Simulation summary

At the HSE06 on r2SCAN geometries level, an O atom (bonded to 1 Ga and 3 Zn; 3.03 Å from the defect) at an O vacancy (charge 0; the missing O was bonded to 1 In, 1 Ga and 1 Zn; nearest metals Ga at 1.5 Å, Zn at 1.7 Å, In at 2.3 Å, Zn at 3.0 Å and Zn at 3.2 Å) in underdense amorphous InGaZnO4 of density 5.24 g/cm³ (remark: such values missed their lab check; a learned potential made the glass; the structure isn't a minimum in HSE06) shows a ¹⁷O QCC (C_Q) of 2.98 MHz.